Calculated properties

corundum (Al2O3), pair made of germanium at the aluminum position and germanium at the aluminum position (GeAl–GeAl), charge +1, spin 1/2, about C3 symmetry, nucleus: O with 4 Al at 1.85 to 1.97 Å, 4.19 Å from the atom with the most spin, mean of 3 alike / DD-PBE0 on HSE06 geometries (remark: this charge is never the stable one) / isotropic part of the ¹⁷O hyperfine tensor -3.94 MHz / axial component of the ¹⁷O hyperfine tensor, (A∥ − A_iso)/2 -0.58 MHz / ¹⁷O quadrupolar coupling constant C_Q 2.24 MHz / local spin population from Voronoi analysis 0.003 electrons
Ge4 S3 Se1 (P-1), phosphorus at an interstitial site (P_i), ordered alloy / r2SCAN+rVV10 with HSE06 band edges (remark: a lower state may be missing; a charge may not be stable) / transition level (3+/+) above E_v 0.12 eV / transition level (3+/+) below E_c 1.50 eV
Si3N4 on polar Al0.25Ga0.75N surfaces, N vacancy (charge -1; 0.8 Å into the Al0.25Ga0.75N from the interface at the N face (000-1) of Al0.25Ga0.75N; nearest its centre are Si at 1.6 Å, Ga at 1.8 Å and Ga at 1.8 Å) in a stack / PBEsol on HSE06 geometries (remark: atoms' shifts narrowly missed their lab check; one small model of the interface) / average initial-state N 1s BE shift due to the defect for 3 atoms 3.3 Å from its center -0.60 eV / initial-state N 1s binding energy shift due to the defect, for a single atom 3.4 Å from the defect centre -0.50 eV
diamond cubic Si (Fd-3m), S on Si's site next to Sb on Si's site, charge 0, spin 1/2, about C3v symmetry, nucleus: Si with 4 Si at 2.35 to 2.36 Å, 3.86 Å from the atom with the most spin, mean of 3 alike / hybrid DFT (HSE06) (remark: the cell is far too small for this state; the isotropic part lacks core polarization) / A_iso(²⁹Si) -18.9 MHz / anisotropic part b of the silicon-29 hyperfine interaction (where A∥ = a + 2b) -0.74 MHz
extra hydrogen atom in an interstitial position near the boundary between HfO2 (amorphous) and WS2 (monolayer), 0.4 Å into the monolayer WS2 from interface 2, bonded to 1 O at charge +1, bonded to 1 Hf at charge -1, Fermi level at the VBM of monolayer WS2, against H2 molecules / HSE06+D3(BJ) (remark: one site in one model; not checked against measurements) / formation energy of the 0 charge state 1.83 eV / formation energy of the -1 charge state 3.01 eV
amorphous InGaZnO4 of low density (5.24 g/cm³), Ga atom (bonded to 4 O; 3.53 Å from the defect) at an O vacancy with one H 2.4 Å away (charge -1; as H on metal; the missing O was bonded to 1 Ga and 2 Zn; the metals nearest to the vacant site are Zn at 1.5 Å, Ga at 1.6 Å, Zn at 1.6 Å, Zn at 3.5 Å and Ga at 3.6 Å) / DFT (r2SCAN) (remark: such values missed their lab check; a learned potential made the glass; metals trap two of the electrons, and in HSE06 such forms are almost never as stable as charge +1) / ⁷¹Ga quadrupole coupling constant (C_Q) 15.0 MHz / electric field gradient asymmetry parameter 0.57
bare SnO2(110) in the rutile structure, band of the antisymmetric Sn-O stretch of O bonded to Hf and three Sn (the lower in wavenumber of 2 such; one mode per cell) at the reacting site after the step HfCl4 → HfCl3* + Cl*, slab model with a cell area of 1.3 nm² / r2SCAN+rVV10 (remark: not checked against measurements; the product may have lower forms; less sure, as it couples to atoms that were held) / infrared intensity per cell for polarization perpendicular to the surface 0.0 km/mol
O-vacancy defect in amorphous Ga2O3, 32 sampled electron trap sites, E_F at the CBM / DFT (r2SCAN) (remark: a learned potential made the glass; not checked against measurements) / proportion of sites with a stable charge of +2 25 %
clean Al-adatom-reconstructed AlN(0001)-2×2, reaction PH3(g) → PH2* + H* (dissociative adsorption; PH2 goes to the Al rest atom and H to the Al adatom) at an adatom and the nearest rest atom (bare Al and bare Al), computational cell spanning 1.00 nm^2 / RPBE//r2SCAN+rVV10 (remark: not checked against measurements) / binding energy of the reactant to the surface (negative if bound) -0.70 eV
zinc-blende BN, zinc at the boron position, net spin 1 μB at charge 0 and 0 μB at charge -1 / DFT (r2SCAN) (remark: this method missed its lab check) / acceptor level (0/-) above E_v 0.61 eV / acceptor level (0/-) below E_c 4.38 eV
amorphous In-Ga-Zn-O (In:Ga:Zn = 1:3:6), O atom (bonded to 1 Ga and 2 Zn; 3.22 Å from the defect) at an O vacancy (charge 0; the missing O was bonded to 1 Ga and 3 Zn; nearest metals Ga at 1.6 Å, Zn at 1.6 Å, Zn at 2.1 Å, Zn at 2.4 Å and Ga at 3.4 Å) / LAK on r2SCAN geometries (remark: such values missed their lab check; a learned potential made the glass) / C_Q (e²qQ/h) of ¹⁷O 4.54 MHz
C1 Mo2 (Pbcn), scandium at the molybdenum position (ScMo) / PBEsol on r2SCAN geometries (remark: not checked against measurements) / defect formation energy of dissolved Sc, chemical potentials fixed by bulk Sc and bulk Mo -0.85 eV
an As dangling bond (backed by two Ga and one As) near the interface of Al2O3 on As-terminated GaAs(001), 1.6 Å into the GaAs from interface 2, the lower As-terminated (001) face of GaAs against Al2O3, total charge 0, reaction: As-H + H′2 → As-H′ + HH′ / r2SCAN + harmonic transition-state theory (remark: one path at one site in one model; an end point may not be fully relaxed; more than one step, with one saddle converged; only H's modes are counted; no tunnelling; not checked against measurements) / forward H/D kinetic isotope effect at 125 °C 3.1 / forward H/D kinetic isotope effect at 400 °C 2.3
interstitial H in amorphous In-Ti oxide (In:Ti = 5:1), 155-atom sample no. 3, Fermi level at the conduction band minimum, against ½H2 / HSE06 (relaxed in HSE06) (remark: a learned potential made the glass; the activation energy is too high, to judge by measurements on In-Ga-Zn oxides) / combined formation (lowest) and long-range migration energy, E_f + E_b, in the +1 charge state 0.33 eV
near-interface V_Ga at HfO2/GaAs(110), 3.3 Å toward the GaAs interior from interface 2, at the lower (110) face of GaAs against HfO2, 4 As neighbour shell / TASK (remark: one site in one model; shallow levels aren't counted; the defect moves or rebonds away from this site; a broken-symmetry spin state) / preferred charge state in the p-type limit (Fermi level at the GaAs VBM) 1 e / thermodynamically stable charge state at E_F = E_CBM in GaAs -3 e
Ni atom inserted into amorphous La2Hf2O7, q = +1, cell-to-cell mean / DFT (r2SCAN) (remark: a learned potential made the glass) / q_Bader(Ni) at the starting point of migration 0.68 e / N↑ − N↓ in the initial state of migration 1 μ_B / Ni nearest-neighbor distance before migration 1.91 Å / E_strain of the glass (initial state of migration) 1.04 eV